When orthorhombic Sn2SiHfO8 (space group Pmmm, no. 47) is calculated with PBEsol, the harmonic mean of the directional hole effective masses is 1.999 m0. When a nanosheet of monoclinic Ge2SSe (space group P21/m, no. 11) (3L) is calculated with PBE, the harmonic mean of the directional hole effective masses is 0.666 m0. When RbCd3HgAs3 (space group Pmm2) is calculated with LAK (remark: doubtful: the gap is so narrow that the bands may be inverted), the harmonic mean of the directional hole effective masses is 1.021 m0. When orthorhombic BaSrHfTiO6 (space group Pmmm, no. 47) is calculated with PBE (remark: doubtful), the harmonic mean of the directional hole effective masses is 1.384 m0. When monoclinic Al4As2PSb (space group Cm, no. 8) is calculated with PBE, the harmonic mean of the directional hole effective masses is 0.234 m0, the VRH shear modulus G is 37.81 GPa, the modulus of elasticity (Hill average) is 94.91 GPa, the maximum zone-centre vibrational frequency of the computational cell is 399.9 cm^-1 and the energy of mixing ΔE_mix (reference states: Al4As3Sb and Al4P3Sb, both in space group Cm) is 6.068 meV/atom. We ran PBE on trigonal SnGeSi4 (space group P3m1, no. 156) (remark: doubtful: the gap is so narrow that the bands may be inverted) and found that its harmonic mean of the directional hole effective masses is 0.146 m0. When rhombohedral scandium aluminum gallium oxide (Sc4AlGa3O12) (space group R3, no. 146) is calculated with PBEsol (remark: doubtful), the harmonic mean of the directional hole effective masses is 2.422 m0. When rhombohedral BiSbSTe2 (space group R3m, no. 160) is calculated with LDA+SOC (remark: doubtful: the gap is so narrow that the bands may be inverted), the harmonic mean of the directional hole effective masses is 0.114 m0. When Al5GaN6 (space group P31m) is calculated with LDA, the harmonic mean of the directional hole effective masses is 0.617 m0. When a nanosheet of hexagonal boron nitride (space group P-6m2, no. 187) (2L) is calculated with LDA, the harmonic mean of the directional hole effective masses is 1.272 m0. When monoclinic CsRb3As4O8 (space group Pm, no. 6) is calculated with r2SCAN (remark: doubtful), the harmonic mean of the directional hole effective masses is 3.487 m0. We ran PBEsol on cubic Al4AsSb3 (space group P-43m, no. 215) and found that its harmonic mean of the directional hole effective masses is 0.176 m0, its VRH shear modulus G is 31.11 GPa, its modulus of elasticity (Hill average) is 79.07 GPa, its C11 is 86.35 GPa, its C12 is 43.13 GPa and its C44 is 39.71 GPa. We ran PBE on SnSiO4 (space group C2) (remark: doubtful) and found that its harmonic mean of the directional hole effective masses is 3.130 m0. We ran PBEsol+D3(BJ) on monoclinic cadmium zinc chloride (CdZnCl4) (space group C2/m, no. 12) (remark: doubtful) and found that its harmonic mean of the directional hole effective masses is 1.686 m0. We ran rev-vdW-DF2 on a nanosheet of monoclinic SnGeSe2 (space group P21/m, no. 11) (1-layer) and found that its harmonic mean of the directional hole effective masses is 0.243 m0. When trigonal ScIn2Y3Al6N12 (space group P31m, no. 157) is calculated with AM05, the harmonic mean of the directional hole effective masses is 1.243 m0. When monoclinic indium gallium aluminum arsenide (In2Ga2AlAs5) (space group Cm, no. 8) is calculated with r2SCAN, the harmonic mean of the directional hole effective masses is 0.124 m0. We ran PBEsol on monoclinic Sc4InGa2AlN8 (space group Cm, no. 8) (remark: doubtful) and found that its harmonic mean of the directional hole effective masses is 0.632 m0. We ran rev-vdW-DF2 on rhombohedral GeSb2Se2Te2 (space group R3m, no. 160) and found that its harmonic mean of the directional hole effective masses is 0.253 m0, its VRH shear modulus G is 21.87 GPa, its modulus of elasticity (Hill average) is 54.55 GPa, its C11 is 79.38 GPa and its C12 is 22.99 GPa. We ran PBE+D3 on monoclinic GaAl3As2SbP (space group Pm, no. 6) and found that its harmonic mean of the directional hole effective masses is 0.170 m0, its maximum zone-centre vibrational frequency of the computational cell is 385.6 cm^-1 and its energy of mixing ΔE_mix (reference states: GaAl3As2Sb2 and GaAl3As2P2, both in space group Pm) is 14.88 meV/atom. When a nanosheet of monoclinic lead tin sulfide (PbSnS2) (space group P21/m, no. 11) (2L) is calculated with rev-vdW-DF2, the harmonic mean of the directional hole effective masses is 0.334 m0. When monoclinic Al6AsP2Sb3 (space group Cm, no. 8) is calculated with PBE, the harmonic mean of the directional hole effective masses is 0.212 m0, the VRH shear modulus G is 34.83 GPa, the modulus of elasticity (Hill average) is 87.45 GPa, the maximum zone-centre vibrational frequency of the computational cell is 395.1 cm^-1 and the energy of mixing ΔE_mix (reference states: Al2AsSb and Al2PSb, both in space group R3m) is -0.394 meV/atom. When triclinic ZrSnSi2O8 (space group P1, no. 1) is calculated with PBE (remark: doubtful), the harmonic mean of the directional hole effective masses is 3.284 m0. When trigonal scandium aluminum selenide (ScAlSe3) (space group P3m1, no. 156) is calculated with r2SCAN+D3(BJ), the harmonic mean of the directional hole effective masses is 0.503 m0. When monoclinic magnesium metasilicate (space group C2/m, no. 12) is calculated with LDA (remark: doubtful), the harmonic mean of the directional hole effective masses is 8.117 m0. When tetragonal Zr2TiSiO8 (space group I-4m2, no. 119) is calculated with PBE, the harmonic mean of the directional hole effective masses is 4.285 m0, the VRH shear modulus G is 71.43 GPa, the modulus of elasticity (Hill average) is 190.9 GPa, the C11 is 335.5 GPa, the C12 is 81.91 GPa and the C13 is 134.7 GPa. We ran PBE+D3(BJ) on monoclinic Sb4S3Te3 (space group P21/m, no. 11) and found that its harmonic mean of the directional hole effective masses is 0.261 m0. We ran PBE on monoclinic AlIn2B3N6 (space group Cm, no. 8) (remark: doubtful) and found that its harmonic mean of the directional hole effective masses is 0.596 m0. We ran PBEsol on orthorhombic zirconium tin oxide (ZrSnO4) (space group Pmma, no. 51) (remark: doubtful) and found that its harmonic mean of the directional hole effective masses is 1.247 m0. We ran MS2 on rhombohedral GeBiSbTe4 (space group R3m, no. 160) and found that its harmonic mean of the directional hole effective masses is 0.144 m0. We ran PBEsol on cubic KLiTaNbO6 (space group F-43m, no. 216) (remark: doubtful) and found that its harmonic mean of the directional hole effective masses is 1.530 m0. When a nanosheet of α-stannous selenide (space group Pnma, no. 62) (2L) is calculated with LDA, the harmonic mean of the directional hole effective masses is 0.185 m0.